DFT results

compound, space group, system, method, remark, result, expt.
W2Rh2CoAl5, P-1, P-1 order, PET-OMat-S (machine-learned potential), -, mean atomic volume 14.1 Å^3/atom, -
Bi2Sn2Ca, P63/mmc, -, r²SCAN, -, E_form -0.23 eV/atom, -
Zn6RuFe, Cmcm, under +1.5% shear between [010] and [001], PBEsol+DMFT, -, maximum PM-phase persistent d-shell moment 1.846 μ_B; largest instantaneous d-electron local moment 2.152 μ_B, -
AgBGeS4, I-4, -, PET-MAD-S 1.6 (machine-learned potential), -, mean atomic volume 20.1 Å^3/atom, -
MoZr2Mg, P4/mmm, -, LDA, -, calculated energy gap 0.00 eV, -
PtRb2C6N6, P-31m, -, AM05, doubtful: it includes the strain energy of another functional's geometry, E_form 0.08 eV/atom, -
Zn4FeZr5, P4/mmm, -, GGA-PBEsol, -, bulk modulus 123 GPa, -
Al3CuP2S2, P-4m2, -, GGA-PBEsol, -, mean atomic volume 19.3 Å^3/atom, -
ReAg2F6, P-3m1, -, SevenNet-0+D3(BJ) (machine-learned potential), doubtful: it relaxed to a cell whose proportions differ from the given one's by over 8%, mean atomic volume 13.6 Å^3/atom, -
Bi2Sb2STe5, P2/m, +1% biaxial strain in the (001) plane, TASK, -, calculated energy gap 0.61 eV, -
chlorine, Cmce, P = 1.5 GPa, LDA, doubtful: it relaxed to a cell whose proportions differ from the given one's by over 8%, calculated minimum direct band gap 1.859 eV, -
cubic SrSnO3, Pm-3m, +1.5% biaxial strain in the (111) plane, r²SCAN, doubtful: two programs disagree under PBEsol, calculated energy gap 1.86 eV, "unstrained SrSnO3 (perovskite, Pnma): optical gap = 4.06 eV"
nickel disilicide, Pnnm, -, PBEsol+DMFT, -, maximum PM-phase persistent d-shell moment 0.015 μ_B; largest instantaneous d-electron local moment 0.974 μ_B; quasi-particle mass in units of the bare band mass 1.067, -
SrYCuS2Se, Cmcm, -, WC, doubtful: it includes the strain energy of another functional's geometry, E_form -1.77 eV/atom, -
ordered In0.75Al0.25P0.75As0.25, Cm, under biaxial strain of +1.2% in the (010) plane, GGA-PBEsol, -, mean atomic volume 25.0 Å^3/atom, -
CuLaBaS2Te, Cmcm, -, PET-OMAD-S (machine-learned potential), without LO-TO splitting, highest optical phonon frequency at Γ 260 1/cm, -